DFT results

Compound & Space group & Case & Method & Remark & Result & experiment \\
\hline
Al$_{2}$SiSe & I-42d & - & HSE03 & - & electron effective mass m* 0.35 m_e & - \\
pyrite-type GeN$_{2}$(001) surface & - & 4.7 Å thick & revTPSS & - & ionization energy 5.06 eV & - \\
Pb$_{2}$K$_{3}$Cl$_{8}$ & P-1 & - & DFT (PBEsol) & - & theoretical VBM–CBM gap 0.00 eV & - \\
In$_{2}$GeTe(110) surface & I-42d & 9.0 Å thick & r2SCAN meta-GGA & - & ionization energy 4.82 eV & - \\
MgCd3S3Se & P3m1 & neutral Cd vacancy (site 3 of 3), 32-atom cell, from the pure elements & PET-OMat-S (machine-learned potential) & - & formation energy E$_{f}$ 3.12 eV & - \\
HfO$_{2}$ & Pmn2$_{1}$ & - & DFT-LDA & doubtful: it includes the strain energy of another functional's geometry & formation energy -3.98 eV atom⁻¹ & HfO2 (phase not stated): formation enthalpy = -1140 kJ/mol (298 K) \\
Al$_{2}$InNP$_{2}$(100) surface & I-4m2 & 5.6 Å thick & DFT (PBEsol) & - & surface energy γ 0.95 J m-2 & - \\
Ga2B5N6P & R3m & - & HSE06 hybrid DFT & - & formation energy -0.47 eV atom⁻¹ & - \\
L12 Fe$_{3}$Ge & - & Mn on the Fe site, substituted fraction x = 1/24 & DFT (PBEsol) & - & mean density of states in a window of roughly ±0.4 eV centred on E$_{F}$ 0.887 states/eV per atom; spin polarization near the Fermi level -48.35 %; net spin magnetic moment per cell 50.5 μ_B; maximum spin magnetic moment on a single atom 2.243 μ_B & - \\
ZrHf$_{4}$S$_{10}$ & P-3m1 & Nb on the Hf site (site 1 of 2), substituted fraction x = 1/12 & rVV10 & doubtful: the moment doesn't fit the electron count, so bands are partly filled on this k-mesh & net spin magnetic moment per cell 0.625 μ_B; maximum spin magnetic moment on a single atom 0.353 μ_B & - \\
Al$_{5}$P$_{4}$As & Cm & - & HISS & - & theoretical VBM–CBM gap 2.50 eV & - \\
Hg$_{2}$CdTe$_{3}$ & P3m1 & neutral Hg vacancy (site 1 of 4), 36-site supercell & HSE06 hybrid DFT & - & theoretical largest E$_{g}$ near the Fermi energy 0.403 eV; theoretical electronic gap between occupied and empty levels 0.000 eV & - \\